r2SCAN+rVV10 with HSE06 band edges gives Fm-3m Pt(111) on I41/amd CaCrO4(100) (remark: this method failed a lab check: a barrier's change between two metals on one substrate) an electron injection barrier of 0.370 eV and a hole injection barrier of 3.19 eV.
r2SCAN with HSE06 band edges gives the Mo/InAlP2(110) interface (remark: this method failed a lab check: a barrier's change between two contacts on one III–V crystal; this method failed a lab check: a barrier's change between two nitrides or other such compounds on Si or Ge) an electron injection barrier of 0.970 eV and a hole injection barrier of 1.26 eV.
r2SCAN+rVV10 with HSE06 band edges gives orthorhombic GdAlO3(100) contacted by bcc Na(110) (remark: this method failed a lab check: a barrier's change between two metals on one substrate; 4f levels left out) an electron injection barrier of 1.82 eV and a hole injection barrier of 5.02 eV.
r2SCAN+rVV10 with HSE06 band edges predicts that Pm-3n Cr3Si(100) on Pa-3 MgSe2(100) (remark: this method failed a lab check: a barrier's change between two metals on one substrate) has an electron injection barrier of 1.84 eV and a hole injection barrier of 0.826 eV.
r2SCAN with HSE06 band edges predicts that the Mo3Si/SiGe(110) interface has an electron injection barrier of 0.698 eV and a hole injection barrier of 0.336 eV.
r2SCAN+rVV10 with HSE06 band edges predicts that CaFe2O4-type SrY2O4(001) contacted by fcc Cu(110) (remark: this method failed a lab check: a barrier's change between two metals on one substrate) has an electron injection barrier of 1.86 eV and a hole injection barrier of 3.45 eV.
r2SCAN+rVV10 with HSE06 band edges predicts that orthorhombic Ba2ZnAs2(010) contacted by cubic LaPd3(100) (remark: this method failed a lab check: a barrier's change between two metals on one substrate) has an electron injection barrier of 0.634 eV and a hole injection barrier of 0.482 eV.
r2SCAN+rVV10 with HSE06 band edges gives tetragonal LaOBr(001) contacted by cubic LaPd3(100) (remark: this method failed a lab check: a barrier's change between two metals on one substrate) an electron injection barrier of 1.57 eV and a hole injection barrier of 3.46 eV.
r2SCAN with HSE06 band edges gives the Ag/AlAs(110) interface (remark: this method failed a lab check: a barrier's change between two contacts on one III–V crystal; this method failed a lab check: a barrier's change between two nitrides or other such compounds on Si or Ge) an electron injection barrier of 0.998 eV and a hole injection barrier of 0.994 eV.
r2SCAN+rVV10 with HSE06 band edges gives zinc-blende AlSb(110) contacted by cubic PtSn2(110) (remark: this method failed a lab check: a barrier's change between two metals on one substrate) an electron injection barrier of 1.04 eV and a hole injection barrier of 0.513 eV.
r2SCAN+rVV10 with HSE06 band edges gives the TiSe2–monolayer GaSe interface (remark: this method failed a lab check: a barrier's change between two contacts, against spectra) an electron injection barrier of 2.01 eV and a hole injection barrier of 0.983 eV.
r2SCAN with HSE06 band edges predicts that Cu on CdSe(10-10) (remark: this method failed a lab check: a barrier's change between two contacts on one III–V crystal; this method failed a lab check: a barrier's change between two nitrides or other such compounds on Si or Ge) has an electron injection barrier of -0.0121 eV and a hole injection barrier of 1.43 eV. In the lab, Cu on CdSe shows a Schottky barrier for electrons of 0.33 eV (300 K, n-type).